Computed values

Calculations on MnPtAgAl (F-43m) with LDA yield a theoretical band gap E_g of 0.00 eV. With GW (G₀W₀@PBE), we obtain for ordered Ga₀.₇₅Al₀.₂₅N (P3m1) (at 10 GPa) a theoretical band gap E_g of 4.01 eV. Experimentally, Ga0.75Al0.25N (alloy) has an optical gap of 4.2 eV (film, nanostructure, 10 K, approximate absorption edge, waveguide layer in GaN quantum dot heterostructure, photoluminescence excitation).